First-principles data

Q: What does r2SCAN+rVV10 give for the etch step (*Si)GeH3 → *SiH + GeH2(g) (GeH2 leaving; once the site has reacted with 2 H2) on (2×1) Si0.5Ge0.5(100) with one hydrogen atom chemisorbed on each atom of the surface dimers (Ge center with initial d(Ge–H) = 1.53, 1.53, 1.54 Å and d(Ge–Si) = 2.39 Å, breaking both the 1.53 and 2.39 Å bonds, cell area 1.22 nm²) (remark: may include the relief of strain in an etched pit; one random arrangement of the alloy)?
A: The zero-point correction to the reaction energy (to the separated products) is -0.14 eV.

Task: estimate the r2SCAN+rVV10 result for the reaction Si-Si + H2O → Si-OH + H-Si of one molecule with one Si-Si bond in hydrogenated amorphous silicon, with 10% H (modelled as H12Si108) (at one 2.45 Å bond picked for a low transition state, with the attacked Si bonded to 1 H and 3 Si, and the leaving Si to 4 Si at angles of 109°, 119° and 122° to the bond) (remark: a learned potential made the glass; some cells of the glass have a lower form; includes a settling of the glass itself).
Answer: ZPE-corrected minus uncorrected reaction energy (both measured from the free gas and the empty glass) -0.01 eV

Task: estimate the r2SCAN+rVV10 result for the reaction OH* + CF3COOH → O2CCF3* + H2O (surface group's replacement) on hydroxyl-terminated α-Al2O3(0001), 15.3 bridging OH per nm² (1.37 nm² surface cell).
Answer: zero-point energy correction to the reaction energy from the separated reactants to the separated products -0.12 eV

Task: estimate the r2SCAN+rVV10 result for the etch step *PtCl + *Cl → PtCl2(g) (the Pt is an adatom, and takes Cl from the terrace) on Cl-covered Pt(111) (5.6 Cl atoms per nm² on the terrace) (1.07 nm² surface cell) (remark: its electronic state is in doubt; the open-shell product is less sure).
Answer: ZPVE correction to the reaction energy to the isolated products -0.02 eV

Task: estimate the r2SCAN+rVV10 result for the etch step *AuCl + *Cl → AuCl2(g) (the Au is an adatom, and takes Cl from the terrace) on Au(111) with 3.4 Cl per nm² on its terrace (1.16 nm² cell) (remark: the open-shell product is less sure).
Answer: ZPVE correction to the reaction energy to the isolated products -0.01 eV

Q: What does r2SCAN+rVV10 give for the etch step Br2(g) → Br (near the surface, with no covalent bond to it) + Br (on its neighbour Si), with none of the surface's bonds parted, where Br isn't free, but shares its unpaired electron with Br, 2.9 Å away (the first reaction of Br2 near the Si-Si back bond of (*Si)2(*SiBr)SiBr) on Si(100)-(2×1) slab fully Br-capped at the dimers, one Br per dimer atom (1.18 nm² surface cell) (remark: a structure isn't fully relaxed)?
A: The difference in zero-point vibrational energy between the product and the separated reactants is -0.01 eV.

Q: What does r2SCAN+rVV10 give for the reaction O-SiH(NMe2)2* + O → O-SiH(NMe2)(NMeCH2)* + OH (hydrogen abstraction by a radical; following O-H* + SiH(NMe2)3 → O-SiH(NMe2)2* + HNMe2; the grafted Si is bonded to one O of the surface) on OH-terminated α-cristobalite SiO2(101), 4.9 single SiOH/nm² (1.63 nm² surface cell)?
A: The zero-point energy correction to the reaction energy from the separated reactants to the separated products is -0.13 eV.

Q: What does r2SCAN+rVV10 give for the reaction Al-O + H2O → Al-OH + H-O of one molecule with one Al-O bond in a-Zr2Al2O7 (scission of one typical 1.82 Å bond, first shell of attacked Al: 5 O, of departing O: 1 Al + 2 Zr, O-centered angles involving this bond 108° and 136°) (remark: a learned potential made the glass; other bonds change too; the attacked bond doesn't fully break)?
A: The ZPE-corrected minus uncorrected reaction energy (both measured from the free gas and the empty glass) is 0.13 eV.

Task: estimate the r2SCAN+rVV10 result for the reaction Cl* + H* → HCl(g) (recombinative desorption) at two neighbouring top atoms (Si-Cl and Si-H) on otherwise H-covered 4H-SiC(0001) (0.98 nm² cell) (remark: its electronic state is in doubt).
Answer: zero-point correction to ΔE_rxn, to the separated products -0.11 eV

Task: estimate the r2SCAN+rVV10 result for the etch step (*NH)2(*O)SiF + HF(g) → (*NH)(*O)SiF2 + *NH2 (HF breaking the Si-N back bond) on a-Si2N2O (1.7 NH2 nm⁻², 3.4 OH nm⁻², 3.4 NH nm⁻²) (before its 1.71 Å bond breaks, the reacting Si has bonded neighbors F at 1.59 Å, O at 1.64 Å and N at 1.69 and 1.71 Å, simulation cell area 1.18 nm²) (remark: its edge-sharing tetrahedra may be unusually reactive; one patch of a glass that a learned potential made; one site of one small amorphous model; the surface is metastable, as it has a lower form).
Answer: zero-point energy difference, product minus isolated reactants 0.11 eV

Task: estimate the r2SCAN+rVV10 result for the etch step *WF3 + *F → WF4(g) (the W is an adatom, and takes F from the terrace) on W(110) with 0.9 F per nm² on its terrace (1.13 nm² cell) (remark: a structure isn't fully relaxed).
Answer: ZPVE correction to the reaction energy to the isolated products -0.02 eV

Q: What does r2SCAN+rVV10 give for the ligand transfer O* + SF4 → O-SF3* + F*, which hands F to a top Cu atom (originally bonded to 1 O) on bare Cu2O(111) (1.24 nm² cell) (remark: its electronic state is in doubt; other bonds change too)?
A: The difference in zero-point vibrational energy between the product and the separated reactants is -0.03 eV.

Q: What does r2SCAN+rVV10 give for the reaction Si-O + H2O → Si-OH + H-O of one molecule with one Si-O bond in a-Zn2SiO4 (for one 1.62 Å Si–O bond chosen for a low-energy transition state, attacked Si bonded to 4 O, leaving O bonded to 1 Si and 2 Zn at 95° and 142° to that bond) (remark: a learned potential made the glass; other bonds change too; the attacked bond doesn't fully break; includes a lasting rearrangement of the glass)?
A: The ZPE-corrected minus uncorrected reaction energy (both measured from the free gas and the empty glass) is 0.12 eV.

Q: What does r2SCAN+rVV10 give for the reaction Si-N + HBr → Si-Br + H-N of one molecule with one Si-N bond in hydrogenated amorphous silicon carbonitride (SiCN:H) with 39% H (modelled as Si36N22C28H54) (at one 1.77 Å bond picked as typical, with the attacked Si bonded to 1 N and 3 C, and the leaving N to 3 Si at angles of 113° and 119° to the bond) (remark: the glass is a bond-switching model)?
A: The ZPE-corrected minus uncorrected reaction energy (both measured from the free gas and the empty glass) is 0.14 eV.

Q: What does r2SCAN+rVV10 give for the etch step ClF3(g) → Cl (on 3 Ta) + 3 F (each on 3 Ta) (ClF3 breaking its Cl-F bond) on Ta (110) surface, no adsorbates (1.23 nm² surface cell)?
A: The difference in zero-point vibrational energy between the product and the separated reactants is -0.01 eV.

Task: estimate the r2SCAN+rVV10 result for the etch step HCl(g) → Cl (on 1 Sn) + H (on 1 O) (HCl splitting its H-Cl bond, starting over Sn and O) on clean rutile SnO2(110) surface (1.29 nm² surface cell) (remark: sensitive to the slab's thickness).
Answer: zero-point energy difference, product minus isolated reactants 0.15 eV

Task: estimate the r2SCAN+rVV10 result for the ligand transfer F* + AlCl(CH3)2 → CH3* + AlFCl(CH3), which hands CH3 to a top Ga atom (originally bonded to 3 F and 2 O; already with 1 CH3 in place of as many F) on fluorinated β-Ga2O3 (010) surface with an F coverage of 11.6 nm⁻² (1.37 nm² surface cell) (remark: the ligand ends on another atom; the surface is metastable, as it has a lower form).
Answer: zero-point energy correction to the reaction energy, from separated reactants to separated products 0.04 eV

Q: What does r2SCAN+rVV10 give for the reaction SiCl2(g) → SiCl2* (addition to dangling bonds; the Si atom bridges the two sites) at the two atoms of one dimer (bare Ge and bare Ge) on otherwise Cl-covered Ge(001)-2×1 (2.56 nm² cell)?
A: The zero-point vibrational contribution to the energy of reaction, with the separated reactants as the zero of energy and the product as the final state is 0.07 eV.

Q: What does r2SCAN+rVV10 give for the reaction ZnEt2 → ZnEt* + Et* (dissociative adsorption) on unpassivated Ir(111) surface (1.02 nm² surface cell)?
A: The zero-point vibrational contribution to the energy of reaction, with the separated reactants as the zero of energy and the product as the final state is 0.01 eV.

Q: What does r2SCAN+rVV10 give for the reaction Cl* + H* → HCl(g) (recombinative desorption) at neighbouring atoms of two dimers in one row (Si-Cl and Si-H) on Si (001) (2x1, otherwise H-covered, dimer partner of first atom: 1 Sb) (hydrogen-free antimony atom, 2.36 nm² lateral cell)?
A: The zero-point correction to ΔE_rxn, to the separated products is -0.08 eV.

Task: estimate the r2SCAN+rVV10 result for the reaction Si-O + H2O → Si-OH + H-O of one molecule with one Si-O bond in a-Al2SiO5 (single typical site: bond length 1.61 Å, Si under attack with 4 O neighbors, departing O with 2 Si neighbors and a bond angle of 144°) (remark: a learned potential made the glass).
Answer: ZPE-corrected minus uncorrected reaction energy (both measured from the free gas and the empty glass) 0.12 eV

Task: estimate the r2SCAN+rVV10 result for the etch step *InF4 + *O + HF(g) + HF(g) → *InF4-F + *O-H + HF(g) (HF splitting its H-F bond over InF4 and O, with a second HF as the proton's relay) on fluorinated bixbyite In2O3(111), with 10.1 F per nm² (1.78 nm² cell) (remark: the surface has many forms, and lower ones may exist).
Answer: zero-point energy correction to the reaction energy, from separated reactants to separated products 0.10 eV

Q: What does r2SCAN+rVV10 give for the reaction Si-O + H2 → Si-H + H-O of one molecule with one Si-O bond in a-HfSiO4 (scission of one typical 1.65 Å bond, first shell of attacked Si: 4 O, of departing O: 1 Si + 2 Hf, O-centered angles involving this bond 95° and 127°) (remark: a learned potential made the glass; other bonds change too)?
A: The ZPE-corrected minus uncorrected reaction energy (both measured from the free gas and the empty glass) is 0.28 eV.

Q: What does r2SCAN+rVV10 give for the etch step (*N)2SiF2 + HF(g) + HF(g) → (*N)SiF3 + *NH + HF(g) (HF breaking the Si-N back bond, with a second HF as the proton's relay; once the site has reacted with 1 HF) on amorphous Si3N4 terminated with 4.3 F atoms and 4.3 NH groups per nm² (at the silicon atom that originally has 1.58 and 1.58 Å Si-F bonds and 1.72 and 1.74 Å Si-N bonds, losing the 1.72 Å bond, 1.16 nm² per cell) (remark: its edge-sharing tetrahedra may be unusually reactive; one patch of a glass that a learned potential made; one site of one small amorphous model; the surface is metastable, as it has a lower form)?
A: The zero-point energy correction to the reaction energy from separated reactants to separated products is 0.12 eV.

Q: What does r2SCAN+rVV10 give for the etch step *AlCl + *Cl → AlCl2(g) (the Al is an adatom, and takes Cl from the terrace) on NiAl(110) with 6.5 Cl per nm² on its terrace (0.92 nm² cell) (remark: the open-shell product is less sure)?
A: The ZPVE correction to the reaction energy to the isolated products is -0.04 eV.

Q: What does r2SCAN+rVV10 give for the etch step *MoCl + *Cl → MoCl2(g) (the Mo is an adatom, and takes Cl from the terrace) on Mo(110) with 3.6 Cl per nm² on its terrace (1.12 nm² cell) (remark: the open-shell product is less sure)?
A: The ZPVE correction to the reaction energy to the isolated products is -0.05 eV.

Q: What does r2SCAN+rVV10 give for the etch step *Al + *NH2 + HBr(g) → *Al-Br + NH3(g) (HBr turning NH2 into NH3) on AlN(10-10), with one NH2 on each top Al and one H on each top N (0.93 nm² cell)?
A: The zero-point energy correction to the reaction energy from separated reactants to separated products is 0.09 eV.

Q: What does r2SCAN+rVV10 give for the reaction Cl* + H* → HCl(g) (recombinative desorption) at the two atoms of one dimer (Si-Cl and Si-H) on otherwise H-terminated Si0.25Ge0.75(001)-(2×1), coherently strained to Si (−3.0% strain) (2.36 nm² surface cell) (remark: one random arrangement of the alloy)?
A: The zero-point correction to ΔE_rxn, to the separated products is -0.08 eV.